Calculated properties

hexagonal WSTe (P63mc, no. 186), atomically thin sheet, 3-layer stack; DFT (LDA) (remark: doubtful); work function: 3.38 eV
(0001) hexagonal Zn3Mn surface (P63/mmc, no. 194), 8.7-Å-thick slab; AM05; work function: 4.30 eV
Hf3Ge2 (P4/mbm), (100) surface, 10.6 Å film; DFT-PBEsol; work function: 3.91 eV
monoclinic VTiS4 (P2/m, no. 10), atomically thin sheet, 1-layer; PBE+D3(BJ); work function: 5.57 eV
(010) orthorhombic WTiSi4 surface (Amm2, no. 38), 8.4-Å-thick slab; DFT-PBEsol; work function: 4.67 eV
(110) fluorite-type CuAl2 surface (Fm-3m, no. 225), 12.3-Å-thick slab; DFT-PBE; work function: 4.52 eV
HfCd (P4/nmm), (110) surface, 8.6 Å film; r²SCAN+D3(BJ); work function: 3.76 eV
TiMoN2 (P-3m1), (10-10) surface, 7.4 Å film; DFT-PBE; work function: 4.21 eV
ordered WGe0.5Si1.5, film, in (010) orientation,, t_film ≈ 12 Å, surface ∥ parent {110}_tet, Pd replacing the outermost Ge; DFT-PBE; work function: 4.64 eV
NbMnAs2, film, in (10-10) orientation,, approx. thickness 9 Å, P instead of the outermost As; DFT-PBEsol; work function: 4.79 eV
Ru (ruthenium), film, in (0001) orientation,, approx. thickness 8 Å, Co instead of the outermost Ru; vdW-DF-cx; work function: 4.80 eV
ordered NiGe0.5Si0.5, film, in (100) orientation,, approx. thickness 9 Å, V instead of the outermost Ge; PBE+rVV10L; work function: 4.23 eV
hexagonal HfSi (hafnium monosilicide) (P63/mmc, no. 194), (11-20) facet, 9.3-Å-thick slab; DFT-PBE; work function: 4.36 eV
LiCuSn2 (P-3m1), (11-20) surface, 6.4 Å film; DFT-PBE; work function: 4.16 eV
(001) monoclinic PdSeS surface (P21/c, no. 14), 8.5-Å-thick slab; DFT-PBEsol; work function: 4.86 eV
Cu2TlSe2 (I4/mmm), (101) surface, 11.0 Å film; DFT-PBEsol; work function: 5.21 eV